RbCuO [I4/mmm, no. 139] by r²SCAN+rVV10 => shear modulus G 13 GPa, modulus of elasticity in tension 34 GPa
CuIn₃Sb₂Te₂ [P4̄m2, no. 115] by r²SCAN => bulk modulus 46 GPa
TiAuAl [P6₃/mmc, no. 194], (112̄4) slab by r²SCAN => surface energy σ 1.61 J/m^2
Pd5HgSb [P4/mmm], (111) surface by r²SCAN => vacuum work function 4.73 eV
Tl2BaSnTe4 [I-42m] by r²SCAN+rVV10 => formation enthalpy -0.77 eV atom⁻¹
MoZn7Ge8As12P4 [P1] by r²SCAN => net magnetic moment μ 0.00 Bohr magnetons per atom
Zn₂Sn₂As₃P [C2, no. 5] by r²SCAN+rVV10 => theoretical density 5.34 g/cm3, ΔE vs. competing phases 2 meV per atom, E_coh 3.13 eV atom⁻¹
BaNb7O9 [P4/mmm] by GGA-PBEsol => bulk modulus 218 GPa
Co₄Pt [I4/m, no. 87], (121) slab by r²SCAN+rVV10 => vacuum work function 5.11 eV
Fe2Ga3 [I4/mmm] by r²SCAN => theoretical density 7.88 g/cm3, ΔE vs. competing phases 164 meV per atom, E_coh 3.52 eV atom⁻¹, D(E_F) 0.49 per eV per atom
La₂NiSi [Amm2, no. 38] by r²SCAN => theoretical density 6.26 g/cm3, ΔE vs. competing phases 33 meV per atom, E_coh 4.86 eV atom⁻¹, D(E_F) 0.66 per eV per atom
Sc₃PN [Pnma, no. 62] by r²SCAN => shear modulus G 79 GPa, modulus of elasticity in tension 196 GPa